Computed values

r2SCAN meta-GGA predicts that RuNi3Si8 [Pm-3m] (+1.6% biaxial strain in the (001) plane) has an atomic volume of 13.6 Å³ per atom.
PET-MAD-S 1.6 (machine-learned potential) gives InCuSe2 [R-3m, No. 166] (in the YCuSe2 lattice) a minimum optical phonon frequency ω_min at the Γ point (imaginary modes negative) of 62.98 cm⁻¹.
HSE06 hybrid DFT gives BeZn3Te4 [I-42m, No. 121] (ε_biax = -2% in the (001) plane) a calculated minimum direct energy gap of 2.780 eV.
HSE06 hybrid DFT gives WTi5 [R32, No. 155] (in the WAl5 lattice) (remark: without LO-TO splitting) a highest phonon wavenumber at q = 0 (without LO–TO splitting) of 353 cm⁻¹.
DFT (PBEsol) gives SrMgAu2 [P4/mmm, No. 123] an average DOS within approximately ±0.2 eV of the Fermi level of 0.455 states/eV per atom, a VRH shear modulus G of 24.44 GPa, an E_VRH of 64.73 GPa, a C11 of 76.26 GPa, a C12 of 49.38 GPa and a C13 of 48.05 GPa.
DFT (PBEsol) gives FeRhCu4 [Amm2] a minimum optical phonon frequency ω_min at the Γ point (imaginary modes negative) of 112.0 cm⁻¹.
DFT (PBEsol) predicts that Hf3Se [Cmcm] (on the lattice of Ti3Se) (remark: without LO-TO splitting) has a highest phonon wavenumber at q = 0 (without LO–TO splitting) of 312 cm⁻¹.
DFT-LDA predicts that WB4 (tungsten tetraboride) [P63/mmc, No. 194] has an average DOS within approximately ±0.2 eV of the Fermi level of 0.107 states/eV per atom.
DFT (PBEsol) gives ordered ZrSe0.75S0.25 [I4mm, No. 107] an atomic volume of 19.1 Å³ per atom.
PBEsol+DMFT predicts that SrPdMnGe2 [F222] has a largest screened d-shell local moment in the paramagnetic phase of 2.991 μ_B and a largest instantaneous d-shell magnetic moment of 3.283 μ_B.
r2SCAN+rVV10 predicts that Fr2MoCuI6 [Fm-3m, No. 225] (under an applied pressure of 1.5 GPa) (remark: not the ground state) has an atomic volume of 35.5 Å³ per atom.
DFT (PBEsol) gives Cu2ScAlS3Se [P1, No. 1] an atomic volume of 19.7 Å³ per atom.
HSE06 hybrid DFT predicts that ordered In0.5Al0.5P0.75As0.25 [R3m, No. 160] (in the In2Ga2P3As lattice) has a calculated E_g of 1.50 eV.
MS-PBEl predicts that HfTiVN3 [P3m1, No. 156] (ε_biax = +1.6% in the (0001) plane) has an atomic volume of 10.2 Å³ per atom.
r2SCAN meta-GGA predicts that CoNi2Cu [P4/mmm, No. 123] has a minimum optical phonon frequency ω_min at the Γ point (imaginary modes negative) of 150.0 cm⁻¹.
DFT (PBEsol) predicts that AgMnInSe3 [P1] has a VRH shear modulus G of 13.14 GPa, an E_VRH of 36.43 GPa, a largest normal-mode wavenumber at the simulation cell's Brillouin-zone center of 235.0 cm⁻¹, a largest local magnetic moment (spin contribution) of 4.077 μ_B, a Poisson's ratio (Hill) of 0.386 and a polycrystalline longitudinal elastic wave velocity v_l of 3.585 km s⁻¹.
r2SCAN0+SOC predicts that BeAg2GeS4 [I-4] (+2.25% shear strain between [110] and [001]) has a calculated minimum direct energy gap of 3.621 eV.
r2SCAN+SOC predicts that K2CdGeTe4 [I-4, No. 82] has a ΔE_f of -0.69 eV per atom.
r2SCAN meta-GGA gives Ti4InSiC2 [P-6m2, No. 187] an atomic volume of 13.9 Å³ per atom.
r2SCAN+D3(BJ)-ATM predicts that ordered Cs1.5K0.5AuP [Pm, No. 6] has a minimum optical phonon frequency ω_min at the Γ point (imaginary modes negative) of 34.91 cm⁻¹.
HSE06 hybrid DFT predicts that ZrZnCu4 [F-43m] (remark: without LO-TO splitting) has a highest phonon wavenumber at q = 0 (without LO–TO splitting) of 328 cm⁻¹.
optPBE-vdW predicts that RhPt5 [C2/m, No. 12] (+3.6% strain applied along the [100] axis) has an average DOS within approximately ±0.2 eV of the Fermi level of 2.021 states/eV per atom, a strain-induced change in total energy of 9.552 meV/atom and a tension-positive uniaxial stress of 5.323 GPa.
DD-RSH-CAM gives ordered TlCd0.5Zn0.5F3 [Fm-3m, No. 225] (in the Cs2CdZnF6 lattice) a calculated minimum direct energy gap of 6.799 eV.
DFT (PBEsol) gives Zn2Hg4TeSe5 [Cm, No. 8] an incompressibility of 53 GPa.